Calculated properties

F_O defect in a-In-Ga-O (In/Ga = 1/1), averaged across sites, EF at the CBM, relative to half the F₂ and half the O₂ energies | HSE (remark: a learned potential made the glass; not checked against measurements; some sites trap no further electrons) | formation energy (charge +1) -0.76 eV
atomic H on acac-precovered Mo(321) (1.8 acac/nm²), 1.67 nm² cell, acac: acetylacetonate | r²SCAN+rVV10//rev-vdW-DF2 (remark: the same calculation in rev-vdW-DF2 missed its lab check on clean surfaces; the layer has a lower arrangement that the search missed) | formation energy (against H2(g)) -1.11 eV